optB88-vdW gives HfZrLiZn [P4mm] a density of electronic states g(E) within roughly 0.2 eV on either side of the Fermi level of 0.949 states/eV per atom and an avg. Fermi velocity v_F of 2.502 10⁵ m/s.
OFR2 gives Hf2CrIn [P4/mmm] (+1.6% uniaxial strain along [100]) a density of electronic states g(E) within roughly 0.2 eV on either side of the Fermi level of 0.652 states/eV per atom, an avg. Fermi velocity v_F of 3.228 10⁵ m/s, an energy difference ΔE with respect to the unstrained lattice of 1.736 meV atom⁻¹ and a uniaxial stress (+ tensile, − compressive) of 2.079 GPa.
SCAN gives GaNi₂Nb [P4/mmm] a density of electronic states g(E) within roughly 0.2 eV on either side of the Fermi level of 0.640 states/eV per atom and an avg. Fermi velocity v_F of 4.707 10⁵ m/s.
DFT-PBEsol gives W₃TiCN₃ [Amm2] a density of electronic states g(E) within roughly 0.2 eV on either side of the Fermi level of 0.301 states/eV per atom, a shear modulus (VRH average) of 250.2 GPa, a Hill Young's modulus E_H of 614.8 GPa, a Poisson's ratio (Voigt–Reuss–Hill average) of 0.229, a v_L (polycrystal) of 7.220 km/s and a v_t (polycrystal) of 4.282 km/s.
optB88-vdW predicts that SnAlMo₄C₂ [P6̄m2] has a density of electronic states g(E) within roughly 0.2 eV on either side of the Fermi level of 0.696 states/eV per atom.
DFT-PBEsol predicts that AgFr₂Cl₅ [P4/mmm] has a density of electronic states g(E) within roughly 0.2 eV on either side of the Fermi level of 0.492 states/eV per atom, a shear modulus (VRH average) of 6.86 GPa, a Hill Young's modulus E_H of 17.19 GPa, a C11 of 19.26 GPa, a C12 of 3.43 GPa and a C13 of 8.93 GPa.
SCAN+rVV10 predicts that WTiSe₂Te₂ [P3m1] (using the NbWSe₂Te₂ cell parameters) has a density of electronic states g(E) within roughly 0.2 eV on either side of the Fermi level of 0.264 states/eV per atom.
optB86b-vdW predicts that TiPS [P4/nmm] has a density of electronic states g(E) within roughly 0.2 eV on either side of the Fermi level of 0.509 states/eV per atom.